Calculated properties

Q: What does PBE+D3(BJ) give for a neutral missing Se atom (v_{Se}) (site 5 of 5) in Pt3TeSe5 [P3m1, no. 156] (relative to the pure elements, supercell of 36 atoms)?
A: The defect formation enthalpy ΔHf is 2.10 eV.